First-principles data

- otherwise Cl-covered Si(001)-2×1, band of the symmetric As-Cl stretch of Cl bonded to As (one mode per cell) at the reacting site after the step AsCl3(g) → AsCl2* + Cl* (at the two atoms of one dimer (bare Si and bare Si)), 2.4 nm² cell: rev-vdW-DF2 (remark: the product may have lower forms) harmonic wavenumber 380 cm-1
- alpha-quartz silica, carbon replacing oxygen paired with carbon replacing silicon, charge +2, C1 symmetry, local vibrational mode: the 2nd highest of 4, mainly a stretch of O-C: HSE06 at r2SCAN's lattice (remark: its lab check passed, but had no case like this) harmonic wavenumber 1636 cm-1